First-principles data

An O atom (neighbours Zn at 1.94 Å (which has 4 O), Zn at 2.06 Å (4 O), Zn at 2.07 Å (4 O), In at 2.19 Å (5 O); 1.76 Å from the defect) at an O vacancy holding one H (charge +1; as H on metal; the missing O was bonded to 2 In and 2 Zn; nearest metals Zn at 1.9 Å, In at 2.0 Å, Zn at 2.3 Å, In at 2.4 Å and Zn at 3.3 Å) in amorphous In-Zn oxide (In:Zn = 1:2) was studied in LAK on r²SCAN geometries (remark: such values missed their lab check; a learned potential made the glass; the sign means little, as η is near 1), where its ¹⁷O QCC (C_Q) equals 2.33 MHz and its quadrupolar asymmetry equals 0.88.
An O atom (bonded to 3 Ga; 3.20 Å from the defect) at interstitial H (charge +1; as a hydroxyl; nearest metals Zn at 2.4 Å, Ga at 2.6 Å, In at 2.7 Å, Ga at 2.9 Å and Ga at 3.3 Å) in amorphous In-Ga-Zn oxide (In:Ga:Zn = 1:4:1) was studied in LAK on r²SCAN geometries (remark: such values missed their lab check; a learned potential made the glass), where its ¹⁷O QCC (C_Q) equals 3.90 MHz.
Within r2SCAN, an O atom (bonded to 2 In and 1 Ga at 1.85 to 2.21 Å) in amorphous phase of In-Ga-Zn-O with 2:3:1 cation stoichiometry (defect-free, quenched sample 3) (remark: such values missed their lab check; a learned potential made the glass) is found to have a ¹⁷O QCC (C_Q) of 4.72 MHz and a quadrupolar asymmetry of 0.71.
Within r2SCAN, an O atom (bonded to 2 In and 2 Zn at 2.00 to 2.50 Å) in amorphous oxide of In and Zn in the atomic ratio 5:1 (defect-free, quenched sample 7) (remark: such values missed their lab check; a learned potential made the glass) is found to have a ¹⁷O QCC (C_Q) of 2.65 MHz and a quadrupolar asymmetry of 0.54.
An O atom (bonded to 3 In and 1 Zn; 2.61 Å from the defect) at an O vacancy holding one H (charge -1; as H on metal; the missing O was bonded to 2 In and 1 Ga; nearest metals In at 1.9 Å, In at 2.1 Å, Ga at 2.4 Å, Ga at 3.3 Å and Ga at 3.4 Å) in amorphous phase of In-Ga-Zn-O with 3:2:1 cation stoichiometry was studied in HSE06 on r²SCAN geometries (remark: such values missed their lab check; a learned potential made the glass; it may ionize in a larger cell; metals trap two of the electrons, and in HSE06 such forms are almost never as stable as charge +1), where its ¹⁷O QCC (C_Q) equals 1.88 MHz.
Within LAK on r²SCAN geometries, an O atom (bonded to 2 Ga and 2 Zn; to 2 Ga and 1 Zn without the defect; 3.85 Å from the defect) at an O vacancy with one H 2.3 Å away (charge -1; as H on metal; the missing O was bonded to 2 Ga and 1 Zn; the metals nearest to the vacant site are Ga at 1.6 Å, Ga at 1.8 Å, Zn at 2.5 Å, Zn at 2.9 Å and Zn at 3.3 Å) in amorphous oxide of Ga and Zn in the atomic ratio 1:5 (remark: such values missed their lab check; a learned potential made the glass; metals trap two of the electrons, and in HSE06 such forms are almost never as stable as charge +1; the sign means little, as η is near 1) is found to have a ¹⁷O QCC (C_Q) of 4.39 MHz.
An O atom (bonded to 2 In and 2 Ga; 3.90 Å from the defect) at interstitial H (charge +1; as a hydroxyl; nearest metals Ga at 2.6 Å, Ga at 2.6 Å, Ga at 2.7 Å, Ga at 3.1 Å and In at 3.3 Å) in amorphous oxide of In and Ga in the atomic ratio 1:2 was studied in LAK on r²SCAN geometries (remark: such values missed their lab check; a learned potential made the glass; includes a lasting rearrangement of the glass), where its ¹⁷O QCC (C_Q) equals 1.76 MHz.
Within HSE06 on r²SCAN geometries, an O atom (bonded to 3 Ga; 2.26 Å from the defect) at an O vacancy with one H 4.1 Å away (charge +1; as H on metal; the missing O was bonded to 3 Ga; the metals nearest to the vacant site are Ga at 2.2 Å, Ga at 2.6 Å, Ga at 2.9 Å, Ga at 3.1 Å and Ga at 3.1 Å) in amorphous In-Ga oxide (In:Ga = 1:5) (remark: such values missed their lab check; a learned potential made the glass; the sign means little, as η is near 1) is found to have a ¹⁷O QCC (C_Q) of 4.82 MHz.
Within LAK on r²SCAN geometries, an O atom (bonded to 1 In, 1 Ga and 2 Zn; 3.11 Å from the defect) at interstitial H (charge -1; as H on metal; nearest metals Ga at 1.6 Å, In at 1.9 Å, Zn at 2.7 Å, Zn at 3.0 Å and Ga at 3.2 Å) in amorphous phase of In-Ga-Zn-O with 2:1:3 cation stoichiometry (remark: such values missed their lab check; a learned potential made the glass; usually not the lowest form at this charge) is found to have a ¹⁷O QCC (C_Q) of 2.45 MHz.
An O atom (bonded to 1 In and 3 Zn at 1.92 to 2.18 Å) in amorphous oxide of In and Zn in the atomic ratio 2:1 (defect-free, quenched sample 4) was studied in HSE06 on r²SCAN geometries (remark: such values missed their lab check; a learned potential made the glass; the sign means little, as η is near 1), where its ¹⁷O QCC (C_Q) equals 2.50 MHz.
Within LAK on r²SCAN geometries, an O atom (bonded to 2 Ga; to 3 Ga without the defect; 1.91 Å from the defect) at interstitial H (charge +1; as a hydroxyl; nearest metals Ga at 2.4 Å, Ga at 2.5 Å, Ga at 2.5 Å, Ga at 2.6 Å and Ga at 3.0 Å) in amorphous Ga2O3 (remark: such values missed their lab check; a learned potential made the glass) is found to have a ¹⁷O QCC (C_Q) of -3.52 MHz.
Within r2SCAN, an O atom (bonded to 1 In and 2 Ga; 3.59 Å from the defect) at an O vacancy (charge +2; the missing O was bonded to 2 In and 1 Ga; nearest metals Ga at 2.0 Å, In at 2.3 Å, In at 2.6 Å, Ga at 2.9 Å and Ga at 3.7 Å) in amorphous In-Ga oxide (In:Ga = 2:1) (remark: such values missed their lab check; a learned potential made the glass; the sign means little, as η is near 1) is found to have a ¹⁷O QCC (C_Q) of -3.84 MHz and a quadrupolar asymmetry of 0.97.
Within HSE06 on r²SCAN geometries, an O atom (bonded to 2 Ga and 1 Zn; 3.40 Å from the defect) at interstitial H (charge -1; as H on metal; nearest metals Ga at 1.5 Å, Zn at 2.2 Å, Ga at 2.7 Å, Ga at 3.0 Å and Ga at 3.3 Å) in amorphous oxide of Ga and Zn in the atomic ratio 5:1 (remark: such values missed their lab check; a learned potential made the glass; usually not the lowest form at this charge; includes a lasting rearrangement of the glass) is found to have a ¹⁷O QCC (C_Q) of 5.03 MHz.
Within HSE06 on r²SCAN geometries, an O atom (bonded to 2 In and 1 Ga; 3.26 Å from the defect) at an O vacancy holding one H (charge -1; as H on metal; the missing O was bonded to 1 In, 1 Ga and 1 Zn; nearest metals Ga at 1.7 Å, Zn at 1.7 Å, In at 2.4 Å, Ga at 2.6 Å and In at 2.9 Å) in amorphous InGaZnO4 (remark: such values missed their lab check; a learned potential made the glass; it may ionize in a larger cell; metals trap two of the electrons, and in HSE06 such forms are almost never as stable as charge +1) is found to have a ¹⁷O QCC (C_Q) of 5.69 MHz.
An O atom (bonded to 3 In and 1 Zn; 3.24 Å from the defect) at an O vacancy with one H 2.0 Å away (charge -1; as H on metal; the missing O was bonded to 3 In; the metals nearest to the vacant site are In at 1.7 Å, In at 1.7 Å, In at 2.2 Å, Ga at 3.6 Å and Ga at 3.6 Å) in amorphous phase of In-Ga-Zn-O with 3:1:2 cation stoichiometry was studied in LAK on r²SCAN geometries (remark: such values missed their lab check; a learned potential made the glass; metals trap two of the electrons, and in HSE06 such forms are almost never as stable as charge +1), where its ¹⁷O QCC (C_Q) equals 1.62 MHz.
Within r2SCAN, an O atom (bonded to 1 In and 2 Ga; 3.70 Å from the defect) at interstitial H (charge +1; as a hydroxyl; nearest metals Ga at 2.3 Å, Ga at 2.5 Å, In at 2.7 Å, In at 2.8 Å and Ga at 3.3 Å) in amorphous oxide of In and Ga in the atomic ratio 1:1 (remark: such values missed their lab check; a learned potential made the glass; includes a lasting rearrangement of the glass) is found to have a ¹⁷O QCC (C_Q) of 3.88 MHz and a quadrupolar asymmetry of 0.62.
Within HSE06 on r²SCAN geometries, an O atom (bonded to 3 In; 2.37 Å from the defect) at an O vacancy (charge +2; the missing O was bonded to 1 In, 1 Ga and 1 Zn; nearest metals In at 2.1 Å, Ga at 2.1 Å, Zn at 2.4 Å, In at 3.2 Å and Ga at 3.3 Å) in amorphous phase of In-Ga-Zn-O with 3:1:1 cation stoichiometry (remark: such values missed their lab check; a learned potential made the glass) is found to have a ¹⁷O QCC (C_Q) of 5.23 MHz.
An O atom (bonded to 1 In and 4 Zn; 3.49 Å from the defect) at interstitial H (charge -1; as H on metal; nearest metals Zn at 1.6 Å, Zn at 1.7 Å, In at 3.3 Å, Zn at 3.5 Å and In at 3.6 Å) in amorphous In-Zn oxide (In:Zn = 1:1) was studied in LAK on r²SCAN geometries (remark: such values missed their lab check; a learned potential made the glass; usually not the lowest form at this charge), where its ¹⁷O QCC (C_Q) equals -1.32 MHz.
An O atom (bonded to 1 Ga and 3 Zn; to 1 Ga and 2 Zn without the defect; 2.61 Å from the defect) at an O vacancy (charge +2; the missing O was bonded to 1 In and 3 Zn; nearest metals Zn at 2.2 Å, Zn at 2.2 Å, Zn at 2.3 Å, In at 2.4 Å and Zn at 3.0 Å) in amorphous phase of In-Ga-Zn-O with 1:3:6 cation stoichiometry was studied in LAK on r²SCAN geometries (remark: such values missed their lab check; a learned potential made the glass; includes a lasting rearrangement of the glass; the sign means little, as η is near 1), where its ¹⁷O QCC (C_Q) equals -3.75 MHz.
An O atom (bonded to 3 In and 1 Zn; 2.62 Å from the defect) at interstitial H (charge +1; as a hydroxyl; nearest metals Zn at 2.4 Å, Zn at 2.4 Å, In at 2.6 Å, Ga at 2.7 Å and In at 2.9 Å) in amorphous phase of In-Ga-Zn-O with 5:1:6 cation stoichiometry was studied in r2SCAN (remark: such values missed their lab check; a learned potential made the glass), where its ¹⁷O QCC (C_Q) equals 2.01 MHz and its quadrupolar asymmetry equals 0.77.
Within r2SCAN, an O atom (bonded to 2 In and 2 Zn at 1.95 to 2.14 Å) in amorphous In-Ga-Zn oxide (In:Ga:Zn = 1:3:2) (defect-free, quenched sample 6) (remark: such values missed their lab check; a learned potential made the glass) is found to have a ¹⁷O QCC (C_Q) of 0.99 MHz and a quadrupolar asymmetry of 0.62.
An O atom (bonded to 4 Zn; 3.47 Å from the defect) at an O vacancy (charge +2; the missing O was bonded to 1 In and 3 Zn; nearest metals Zn at 1.7 Å, Zn at 1.9 Å, Zn at 2.5 Å, In at 2.7 Å and Zn at 3.3 Å) in amorphous oxide of In and Zn in the atomic ratio 1:5 was studied in LAK on r²SCAN geometries (remark: such values missed their lab check; a learned potential made the glass; includes a lasting rearrangement of the glass), where its ¹⁷O QCC (C_Q) equals 2.78 MHz.
Within r2SCAN, an O atom (bonded to 2 Ga and 2 Zn at 1.88 to 2.37 Å) in amorphous oxide of Ga and Zn in the atomic ratio 2:1 (defect-free, quenched sample 5) (remark: such values missed their lab check; a learned potential made the glass) is found to have a ¹⁷O QCC (C_Q) of 5.92 MHz and a quadrupolar asymmetry of 0.50.
An O atom (bonded to 2 Ga and 1 Zn; 3.81 Å from the defect) at an O vacancy (charge +2; the missing O was bonded to 1 Ga and 2 Zn; nearest metals Zn at 2.1 Å, Zn at 2.1 Å, Ga at 2.5 Å, Zn at 2.9 Å and Zn at 3.3 Å) in amorphous oxide of Ga and Zn in the atomic ratio 1:2 was studied in LAK on r²SCAN geometries (remark: such values missed their lab check; a learned potential made the glass; includes a lasting rearrangement of the glass), where its ¹⁷O QCC (C_Q) equals 5.12 MHz.
An O atom (bonded to 2 In and 1 Ga; 3.45 Å from the defect) at an O vacancy with one H 2.8 Å away (charge -1; as H on metal; the missing O was bonded to 3 In; the metals nearest to the vacant site are In at 1.9 Å, In at 2.0 Å, In at 2.5 Å, In at 3.1 Å and In at 3.2 Å) in amorphous In-Ga-Zn oxide (In:Ga:Zn = 4:2:3) was studied in HSE06 on r²SCAN geometries (remark: such values missed their lab check; a learned potential made the glass; metals trap two of the electrons, and in HSE06 such forms are almost never as stable as charge +1), where its ¹⁷O QCC (C_Q) equals 5.41 MHz.
Within HSE06 on r²SCAN geometries, an O atom (bonded to 3 Ga; 2.49 Å from the defect) at an O vacancy holding two H (charge 0; as two H on metals; the missing O was bonded to 2 Ga and 1 Zn; nearest metals Ga at 1.7 Å, Ga at 2.0 Å, Zn at 2.4 Å, Zn at 3.0 Å and Zn at 3.3 Å) in amorphous oxide of Ga and Zn in the atomic ratio 1:1 (remark: such values missed their lab check; a learned potential made the glass) is found to have a ¹⁷O QCC (C_Q) of 6.28 MHz.
Within HSE06 on r²SCAN geometries, an O atom (bonded to 3 In and 1 Ga; 3.18 Å from the defect) at an O vacancy (charge +2; the missing O was bonded to 3 In; nearest metals In at 2.4 Å, In at 2.6 Å, In at 2.8 Å, In at 2.8 Å and Ga at 2.9 Å) in amorphous oxide of In and Ga in the atomic ratio 3:1 (remark: such values missed their lab check; a learned potential made the glass) is found to have a ¹⁷O QCC (C_Q) of 4.05 MHz.
Within r2SCAN, an O atom (bonded to 2 In and 2 Zn; 3.39 Å from the defect) at an O vacancy holding two H (charge 0; as two H on metals; the missing O was bonded to 2 In, 1 Ga and 1 Zn; nearest metals Zn at 2.1 Å, Ga at 2.1 Å, In at 2.2 Å, In at 2.3 Å and In at 3.4 Å) in amorphous phase of In-Ga-Zn-O with 5:1:3 cation stoichiometry (remark: such values missed their lab check; a learned potential made the glass) is found to have a ¹⁷O QCC (C_Q) of -2.01 MHz and a quadrupolar asymmetry of 0.26.
An O atom (neighbours Ga at 1.92 Å (which has 4 O), Zn at 1.96 Å (4 O), Zn at 2.03 Å (3 O), Zn at 2.15 Å (5 O); 2.89 Å from the defect) at an O vacancy (charge 0; the missing O was bonded to 1 Ga and 2 Zn; nearest metals Ga at 1.5 Å, Zn at 1.7 Å, Zn at 2.2 Å, Zn at 3.1 Å and Zn at 3.2 Å) in amorphous phase of In-Ga-Zn-O with 1:1:4 cation stoichiometry was studied in HSE06 on r²SCAN geometries (remark: such values missed their lab check; a learned potential made the glass), where its ¹⁷O QCC (C_Q) equals 2.77 MHz and its quadrupolar asymmetry equals 0.49.
Within LAK on r²SCAN geometries, an O atom (bonded to 2 Ga and 1 Zn; 3.23 Å from the defect) at interstitial H (charge -1; as a hydroxyl; nearest metals Zn at 2.5 Å, Ga at 2.5 Å, Ga at 2.6 Å, Zn at 2.9 Å and Ga at 3.1 Å) in amorphous phase of In-Ga-Zn-O with 1:2:1 cation stoichiometry (remark: such values missed their lab check; a learned potential made the glass; it may ionize in a larger cell; metals trap two of the electrons, and in HSE06 such forms are almost never as stable as charge +1; includes a lasting rearrangement of the glass) is found to have a ¹⁷O QCC (C_Q) of 4.59 MHz.
An O atom (neighbours In at 2.08 Å (which has 5 O), In at 2.20 Å (6 O), In at 2.29 Å (5 O), In at 2.45 Å (6 O); 2.32 Å from the defect) at an O vacancy (charge +2; the missing O was bonded to 4 In; nearest metals In at 2.5 Å, In at 2.5 Å, In at 2.5 Å, In at 2.7 Å and In at 3.5 Å) in amorphous In2O3 was studied in HSE06 on r²SCAN geometries (remark: such values missed their lab check; a learned potential made the glass), where its ¹⁷O QCC (C_Q) equals 4.19 MHz and its quadrupolar asymmetry equals 0.27.